compound; space group; case; method; remark; result
Ti3GeO8; C222; interstitial O; r2SCAN with HSE06 band edges; -; "charge-state transition level (+3/+2) referenced to the VBM 0.68 eV; charge-state transition level (+3/+2) under the CBM 3.29 eV; charge-state transition level (+2/0) referenced to the VBM 1.19 eV; charge-state transition level (+2/0) under the CBM 2.78 eV; charge-state transition level (0/-2) referenced to the VBM 2.70 eV; charge-state transition level (0/-2) under the CBM 1.26 eV"
dibarium silicide; No. 62; N on the Si site; DD-RSH-CAM; further charges may be stable; "charge-state transition level (+1/0) referenced to the VBM 0.18 eV; donor ionization energy (+1/0) 0.00 eV"
monoclinic hafnium oxide; -; defect pair of Si on the Hf site and Sc on the Hf site; PBE0; -; "acceptor ionization energy (0/-1) 1.44 eV; charge-state transition level (-1/-2) referenced to the VBM 5.21 eV"
w-aluminum nitride; -; defect pair of Ca on the Al site and Be on the Al site; HSE; -; "acceptor ionization energy (0/-1) 1.09 eV; charge-state transition level (0/-1) under the CBM 4.51 eV; charge-state transition level (-1/-2) referenced to the VBM 2.10 eV; charge-state transition level (-1/-2) under the CBM 3.50 eV"
lanthanum disilicate; No. 1; As on the Si site, on the 1a site, fractional coordinates 0.46, 0.87, 0.05; HSE; -; "charge-state transition level (+1/-1) referenced to the VBM 3.65 eV; charge-state transition level (+1/-1) under the CBM 2.51 eV; charge-state transition level (-1/-3) referenced to the VBM 5.88 eV; charge-state transition level (-1/-3) under the CBM 0.28 eV"
AgInSeS; No. 9; Mn on the In site; HSE; -; "acceptor ionization energy (0/-1) 0.25 eV; charge-state transition level (0/-1) under the CBM 0.97 eV"
cubic Y2O3; Ia-3; Si on Y's site next to interstitial O; HSE; the host may rearrange around Si_Y–O_i(+3); "charge-state transition level (+3/+1) referenced to the VBM 0.83 eV; charge-state transition level (+3/+1) under the CBM 4.83 eV"
Rb₂TbScTe₄; No. 10; Zr on the Sc site; HSE; 4f levels left out; "charge-state transition level (+1/0) referenced to the VBM 1.14 eV; donor ionization energy (+1/0) 0.57 eV"